## m-ZrO2, magnesium on the zirconium site, charge 0, atom: Mg with 7 O at 2.04 to 2.36 Å, part of the defect
PBEsol ΔSCF on r²SCAN geometries results
remark: such values missed their lab check, which had only other elements; the frozen core may make Mg's shifts 10 to 20% too large
core-level Mg 2p binding-energy shift (relative to Mg on Zr's site at charge -2): 0.43 eV

## InGaZnO4 (P2/m), magnesium on the zinc site adjacent to aluminum on the gallium site, Ga and Zn ordered in rows, charge 0, atom: Mg with 5 O at 1.97 to 2.20 Å, part of the defect
PBEsol ΔSCF on r²SCAN geometries results
remark: such values missed their lab check, which had only other elements; the frozen core may make Mg's shifts 10 to 20% too large
core-level Mg 2p binding-energy shift (relative to Mg on Zn's site at charge 0): 0.03 eV

## rock-salt MgO, interstitial oxygen, charge -2, atom: Mg with 7 O at 1.83 to 2.43 Å, 1.8 Å from the defect
r²SCAN ΔSCF results
remark: such values missed their lab check, which had only other elements; the frozen core may make Mg's shifts 10 to 20% too large
core-level Mg 2p binding-energy shift (relative to the perfect crystal): -1.57 eV
initial-state part of the Mg 2p shift (relative to the perfect crystal): -1.56 eV
final-state (screening) part of the Mg 2p shift (relative to the perfect crystal): -0.01 eV

## 2H-AlN, vacant nitrogen site adjacent to magnesium on the aluminum site, charge +2, atom: Mg with 3 N at 1.95 to 1.98 Å, part of the defect
r²SCAN ΔSCF results
remark: such values missed their lab check, which had only other elements; the frozen core may make Mg's shifts 10 to 20% too large
core-level Mg 2p binding-energy shift (relative to Mg on Al's site at charge -1): 2.28 eV
initial-state part of the Mg 2p shift (relative to Mg on Al's site at charge -1): 2.24 eV
final-state (screening) part of the Mg 2p shift (relative to Mg on Al's site at charge -1): 0.04 eV

## B4 ZnO, vacant zinc site adjacent to magnesium on the zinc site, charge -2, atom: Mg with 4 O at 1.88 to 2.00 Å, part of the defect
r²SCAN ΔSCF results
remark: such values missed their lab check, which had only other elements; the frozen core may make Mg's shifts 10 to 20% too large
core-level Mg 2p binding-energy shift (relative to Mg on Zn's site at charge 0): -1.01 eV
initial-state part of the Mg 2p shift (relative to Mg on Zn's site at charge 0): -1.00 eV
final-state (screening) part of the Mg 2p shift (relative to Mg on Zn's site at charge 0): -0.01 eV

## monoclinic HfO2, vacant oxygen site adjacent to magnesium on the hafnium site, charge 0, on the O site with 3 Hf at 2.04 to 2.14 Å, atom: Mg with 6 O at 2.05 to 2.28 Å, part of the defect
HSE06 ΔSCF on r²SCAN geometries results
remark: such values missed their lab check, which had only other elements; the frozen core may make Mg's shifts 10 to 20% too large
core-level Mg 2p binding-energy shift (relative to Mg on Hf's site at charge -2): 0.66 eV

## alpha-quartz SiO2 (P3_221), magnesium on the silicon site adjacent to fluorine on the oxygen site, charge -1, atom: Mg with 3 O at 1.84 to 1.86 Å and 1 F at 2.04 Å, part of the defect
HSE06 ΔSCF on r²SCAN geometries results
remark: such values missed their lab check, which had only other elements; the frozen core may make Mg's shifts 10 to 20% too large
core-level Mg 2p binding-energy shift (relative to Mg on Si's site at charge -2): 1.91 eV

## wurtzite GaN (P63mc), Mg on Ga's site next to a vacancy of N, charge +2, atom: Mg with 3 N at 1.96 to 1.97 Å, part of the defect
HSE06 ΔSCF on r²SCAN geometries results
remark: such values missed their lab check, which had only other elements; the frozen core may make Mg's shifts 10 to 20% too large
core-level Mg 2p binding-energy shift (relative to Mg on Ga's site at charge -1): 2.10 eV

## beta-Si3N4, vacant nitrogen site adjacent to magnesium on the silicon site, charge -1, on the N site with 3 Si at 1.73 Å, atom: Mg with 3 N at 1.94 to 1.95 Å, part of the defect
r²SCAN ΔSCF results
remark: such values missed their lab check, which had only other elements; the frozen core may make Mg's shifts 10 to 20% too large
core-level Mg 2p binding-energy shift (relative to Mg on Si's site at charge -2): 1.50 eV
initial-state part of the Mg 2p shift (relative to Mg on Si's site at charge -2): 1.60 eV
final-state (screening) part of the Mg 2p shift (relative to Mg on Si's site at charge -2): -0.10 eV

## bixbyite In2O3 (Ia-3), vacant oxygen site adjacent to magnesium on the indium site, charge +1, on the In site with 6 O at 2.13 to 2.23 Å, atom: Mg with 5 O at 2.01 to 2.13 Å, part of the defect
r²SCAN ΔSCF results
remark: such values missed their lab check, which had only other elements; the frozen core may make Mg's shifts 10 to 20% too large
core-level Mg 2p binding-energy shift (relative to Mg on In's site at charge -1): 0.79 eV
initial-state part of the Mg 2p shift (relative to Mg on In's site at charge -1): 0.83 eV
final-state (screening) part of the Mg 2p shift (relative to Mg on In's site at charge -1): -0.04 eV